Formula  Case  Theory  Remark  Result
hydroxylated α-cristobalite SiO₂(101) (4.9 OH/nm², single silanols)  etch step (*O)3SiF + H2O(g) → (*O)2SiF(OH) + *OH (H2O breaking the Si-O back bond; biaxially strained by -2%), simulation box with 1.57 nm² in-plane area  r2SCAN+rVV10  charges from the smooth valence density  overall Bader (AIM) charge on the atoms of gas-phase origin at the TS geometry -0.06 e; net Bader charge on the atoms originating from the gas, with the products adsorbed -0.12 e
(0001) face of AlN with 0.75 F per topmost Al atom  etch step *AlF + HF(g) → *AlF-F + H (on 1 N) (HF splitting its H-F bond), at a site with one Al that starts bonded to F at 1.67, N at 1.91, N at 1.93 and N at 1.93 Å, 1.00 nm² cell  r2SCAN+rVV10  the polar slab has an unscreened field; charges from the smooth valence density  net Bader charge on the atoms originating from the gas, with the products adsorbed -0.45 e